[r2SCAN meta-GGA] BaSrCu3O5 (space group Amm2, #38): volume = 14.1 Å³ per atom
[PET-OMAD-S (machine-learned potential)] ZrPd2 (space group I4/mmm, #139), neutral Zr vacancy, 27-site supercell, μ_Pd at the Pd-rich limit: formation energy = 1.58 eV
[DFT (PBEsol)] Nb3VIr4 (space group I4/mmm, #139): volume = 15.0 Å³ per atom
[DFT (PBEsol)] K3LaBr6 (space group R-3), (11-20) surface, 16.5 Å film: electron affinity χ = 3.02 eV
[r2SCAN meta-GGA] Cu2C3S3 (space group P-1, #2), Ir incorporated on the Cu sublattice (site 1 of 3), 1/8 substitution: lattice constant a = 3.912 Å, unit-cell parameter b = 8.212 Å, unit-cell parameter c = 8.467 Å, average nearest-neighbor distance at the 4-coordinate dopant site = 2.252 Å, change in cell volume per atom = 1.332 %
[r2SCAN meta-GGA] HgZn2S3 (space group P3m1, #156), (11-20) face, 3.9 Å thick layer: surface formation energy = 0.31 J m-2
[DFT (PBEsol)] Cr3Si-type V3Ge, Li incorporated on the Ge sublattice, 1/8 substitution: electronic density of states near the Fermi level (within about 0.4 eV) = 1.304 states/eV per atom
[MS-B86bl] SrScAs (space group P4/nmm), (100) surface, 10.6 Å film (remark: doubtful: it includes the strain energy of another functional's geometry): surface formation energy = 0.73 J m-2
[DFT-LDA] FePt2Au (space group P4/mmm), (110) surface, 5.9 Å film (remark: doubtful: it includes the strain energy of another functional's geometry): surface formation energy = 2.29 J m-2
[rev-vdW-DF2] Np4O4IBr3 (space group I4mm, #107): ΔE_f = -2.39 eV atom⁻¹
[r2SCAN meta-GGA] InGa5As4Sb2 (space group P3m1, #156): lattice constant a = 4.175 Å, unit-cell parameter c = 20.47 Å
[r2SCAN meta-GGA] Ti3Ni (space group Pm-3n, #223): lattice constant a = 4.917 Å
[DFT (PBEsol)] CsKPdH2 (space group I4mm, #107), (110) face, 9.0 Å thick layer: electron affinity χ = 1.81 eV
[DFT (PBEsol)] Li7VN4 (space group P42/nmc), neutral Li vacancy (next to 5 Li, 4 N and 1 V), 48-atom cell, from the pure elements (remark: doubtful): formation energy = 2.69 eV
[HSE06 hybrid DFT] Mn2Fe2NiPd2 (space group I4mm, #107): magnetic moment = 2.07 μ_B/atom
[DFT (PBEsol)] Hf2CoAu (space group P2_1/m, #11), (001) face, 12.2 Å thick layer: surface formation energy = 1.80 J m-2
[HSE06 hybrid DFT] AgCu2PS4 (space group Pmn2_1, #31), C incorporated on the P sublattice, 12.5% C-doped (remark: doubtful: differences from other cells or methods may come from unequal k-meshes, smearings or other settings): calculated widest band gap in the vicinity of the Fermi level = 2.429 eV
[DFT (PBEsol)] Ni2SnSb (space group Pmmn, #59), As incorporated on the Sb sublattice, 1/8 substitution: substitutional energy = 0.09 eV
[EV93] NiIn2Te4 (space group I-4, #82), neutral Ni antisite on the In site (site 1 of 2), 35-atom supercell: electronic density of states near the Fermi level (within about 0.4 eV) = 0.789 states/eV per atom
[r2SCAN meta-GGA] NbPd2 (space group I4/mmm, #139), (100) face, 5.0 Å thick layer: electron work function = 4.28 eV
[r2SCAN+D3(BJ)-ATM+SOC] HfNb3V2N6 (space group P3m1), neutral N vacancy (site 1 of 6), 48-atom cell, from the pure elements: formation energy = 2.73 eV
[DFT (PBEsol)] Li5C9PO10 (space group Cm), far pair: energy of the pair relative to the two isolated defects = -2.502 eV
[DFT-LDA] ZnGa5O8 (space group I-4m2), neutral Ga vacancy (6-fold site), 28-atom cell, from the pure elements (remark: doubtful: it includes the strain energy of another functional's geometry): formation energy = 2.68 eV
[HSE06+D3] HfSeH2 (space group R-3m, #166), 2D sheet, 1 monolayer: calculated direct band gap = 1.649 eV, harmonic average of the effective mass of holes over crystal directions = 0.443 m_0
[DFT (PBEsol)] Ba2PbB6O12 (space group R-3, #148), neutral B vacancy, 42-site supercell, all Δμ = 0 relative to the elemental phases: formation energy = 8.75 eV
[MACE-MPA-0 (machine-learned potential)] Mg3ZnIn2 (space group P4/mmm, #123), (110) face, 8.9 Å thick layer: surface formation energy = 0.56 J m-2
[r2SCAN meta-GGA] L10 VIr (space group P4/mmm), Si substituting for Ir, 1 in 16: lattice constant a = 2.715 Å, unit-cell parameter c = 3.686 Å, average nearest-neighbor distance at the 12-coordinate dopant site = 2.695 Å, change in cell volume per atom = -0.379 %
[HSE06 hybrid DFT] Na2BeS2 (space group C2/c, #15), P incorporated on the S sublattice, 1/12 substitution: calculated widest band gap in the vicinity of the Fermi level = 2.428 eV, calculated HOMO-LUMO gap = 1.593 eV, total magnetization of the cell = 1 Bohr magnetons, maximum site-projected spin moment = 0.330 Bohr magnetons
[HSE06 hybrid DFT] Hg4ZnSe2Te3 (space group Imm2, #44), (100) face, 6.6 Å thick layer: ionisation energy = 5.42 eV
[r2SCAN meta-GGA] MoIr8 (space group I4/mmm): volume = 14.3 Å³ per atom
[DFT (PBEsol)] BaOsTeO6 (space group P312, #149), neutral Li at an interstitial site, 27-atom supercell: calculated widest band gap in the vicinity of the Fermi level = 0.280 eV, calculated HOMO-LUMO gap = 0.000 eV
[HSE06+D3] ZnGeS3 (space group R-3): calculated bandgap energy = 1.96 eV